PtNiGeSi, (110) film, about 7 Å thick ({110} on the underlying tetragonal axes), with V for the outermost Ge / PBE / WF: 4.72 eV
HfTiO4 (space group Pc), neutral Hf vacancy, 24-atom cell, from the pure elements / SevenNet-l3i5 (machine-learned potential) / energy of formation: 15.67 eV
Fe1 I1 P1 (space group Pmn21, orthorhombic), neutral phosphorus vacancy (V(P)), 24-atom supercell / r²SCAN / computed largest energy gap near the Fermi level: 0.242 eV / computed HOMO-LUMO energy gap ΔE_HL: 0.242 eV
cubic ZIS (space group Fd-3m, cubic) / SevenNet-0 (machine-learned potential) / formation energy: -0.60 eV/atom
C1 N1 Zr2 (space group Pmmm, orthorhombic), neutral zirconium vacancy (V(Zr)) (next to 2 C and 4 N), +3% biaxial strain in the (100) plane (cubic {110}), 32-atom supercell / r2SCAN+SOC / N(E) within ~0.4 eV of E_F: 0.190 states/eV per atom
delta′-dititanium nitride (001) (space group I41/amd, tetragonal), film 8.8 angstroms in thickness / SevenNet-0 (machine-learned potential) / surface energy γ: 1.93 J/m^2
Al2 Ni1 Ru1, thin film exposing the (110) face, ~10 Å thick / PBE / WF: 4.94 eV
Al4 As2 In1 P3 (space group Imm2, orthorhombic) / LDA (remark: doubtful) / conduction-band effective mass: 0.37 mₑ
GaAl2P3 (space group Imm2), (010) surface, 5.8 Å film / PBE+D3(BJ) / ionisation energy: 5.52 eV
Al1 As2 B10 Ga1 N10 (space group P1, triclinic) / r2SCAN+D3(BJ)-ATM / formation energy: -0.96 eV/atom
copper chromium disulfide (11-20) (space group R3m, rhombohedral), film 3.5 angstroms in thickness / PBE / average nearest-neighbour interatomic distance: 2.251 angstrom / extent of the slab's atomic coordinates along the surface normal: 2.127 angstrom / separation of the closest pair of atoms: 2.236 angstrom
Ca1 Ga2 Sb2 (11-20) (space group R-3m, rhombohedral), film 6.5 angstroms in thickness / PBE / surface energy γ: 0.60 J/m^2